RPBE run on interphase-boundary diffusion of O along coincidence-matched Cu(111)/Al-terminated α-Al2O3(0001), coincidence-site match of 13:4 surface cells, θ = 13.9°, Al2O3 strain -4.2%, -4.2% (remark: the same calculation in r2SCAN missed its lab check; an idealized interface; the cell's two interfaces act on each other across the thin layer) finished: E_seg relative to the most stable bulk Cu site (negative = bound) = -2.77 eV
RPBE run on B at the Σ19 (331)[1-10] symmetric tilt grain boundary in fcc Cu, 0.9 solute atoms per nm² (remark: the same calculation in r2SCAN missed its lab check) finished: segregation energy at the most stable site, relative to the most stable site in bulk Cu (negative = bound) = -1.29 eV
RPBE run on Mn diffusion along the coincidence interface of Cu(111) with C-terminated 3C-SiC(-1-1-1), matched at 13:9 surface cells, rotated by 13.9°, SiC strained by -1.4% and -1.4% (remark: the same calculation in r2SCAN missed its lab check; an idealized interface) finished: E_seg relative to the most stable bulk Cu site (negative = bound) = -0.61 eV
r2SCAN meta-GGA run on H diffusion along the Cu(111)/N-terminated WC-type TaN(0001) coincidence interface, coincidence-site match of 4:3 surface cells, θ = 30°, TaN strain -0.6%, -0.6% (remark: this method missed its lab check; an idealized interface) finished: E_seg relative to the most stable bulk Cu site (negative = bound) = -0.56 eV